First-principles data

According to r2SCAN+rVV10, an inhibitor layer of thiophene (bound by thiophene → C4H4S*) on pristine Ru(0001) (1.57 nm² slab cell, inhibitor loading 0.6 molecules/nm²) has a surface coverage θ from the molecules' van der Waals radii of 0.21, a diameter of the largest pinhole in the layer of 8.8 Å and a mean height of the topmost atoms of the molecules above the surface of 2.8 Å. According to rev-vdW-DF2//r2SCAN+rVV10, the reaction benzaldehyde → C7H6O* (in which its C bonds to the surface's N) on clean (100) surface of TiN (1.16 nm² supercell) (remark: r2SCAN+rVV10 missed its lab check on barriers) has a transition-state energy relative to the adsorbed state of 0.94 eV and an energy of the transition state with respect to the separated reactants of -0.94 eV. According to r2SCAN ΔSCF on r2SCAN+rVV10 geometries, an N atom (bonded to 2 C and Ti, and to Mg of the surface; N-C 1.46 Å, N-Ti 1.96 Å, N-surface Mg 2.36 Å) of intact adsorbed Ti(NMe2)4 on bare MgO (100) substrate (surface concentration Γ = 0.71 nm⁻²) (remark: its lab check passed, but had no case like this) has a N 1s BE (vs. E_vac of the adsorbate-free surface, one-point calibration to experiment) of 402.80 eV. According to PBE0-D3(BJ)/SMD//B3LYP-D4 with 12 explicit outer waters, the aqueous-phase ligand substitution [Sn(H₂O)₅]²⁺ + SO₄²⁻ → [Sn(SO₄)(H₂O)₃] + 2 H₂O (ligand, in any protonation state: sulfate) (remark: the same calculation in ωB97M-V/SMD missed its lab check; the method's mean absolute error on like measurements is 2.2 log units) has a log₁₀ K_bind (25 °C) of 3.4. At the LAK on r2SCAN geometries level, an O atom (bonded to 2 In and 2 Zn; 3.29 Å from the defect) at an O vacancy (charge +2; the missing O was bonded to 1 Ga and 2 Zn; nearest metals Zn at 2.0 Å, Zn at 2.0 Å, Ga at 2.6 Å, Ga at 2.9 Å and In at 3.7 Å) in amorphous InGaZnO4 (remark: such values missed their lab check; a learned potential made the glass; includes a lasting rearrangement of the glass) shows a ¹⁷O quadrupolar coupling constant C_Q of 3.15 MHz. At the r²SCAN level, a recoiling Si atom in Si3N4 (β-Si3N4 structure, bonded to 4 N, 182-atom cell at 0 K, kicked about 3° off the line of one of its bonds, towards that neighbour, 3° from pointing at a bonded neighbour, 90° from the c axis, on a line that passes 0.1 Å from the N atom 1.7 Å ahead, one trajectory after a recoil of 22.6 eV) (remark: not checked against measurements) shows an E_stored (relaxed defect configuration) of 9.28 eV. At the ωB97M-V//ωB97X-D3(BJ) level, ion-pair production in the gas phase (e + RhF₃ → RhF₂⁺ + F⁻ + e) (remark: not checked against measurements) shows a thermochemical reaction threshold ΔE(0 K) of 9.85 eV. According to optB88-vdW//rev-vdW-DF2, conversion of the ring species cyclo[CH₂CH₂CH₂CH₂CH₂CH₂CHCH]* to cyclo[CH₂CH₂CH₂CHCH₂CH₂CHCH]* with release of H* onto Cu(111) (remark: not checked against measurements) has a ΔE_rxn (species adsorbed separately) of 1.16 eV.